LiCu₂AsS₄ (I4̄2m, #121) / r2SCAN / energy above hull (E_hull) 12 meV per atom / cohesive energy per atom 3.52 eV atom⁻¹ / volumetric mass density 3.72 g/cm3